DFT results

Formula & Case & Functional & RPA energy release (−ΔE) for the H2 uptake reaction [eV per molecule] \\
\hline
NaCl-type scandium antimonide & reaction: uptake_H2 & the RPA on a reaction (on r²SCAN's orbitals) & 0.03 \\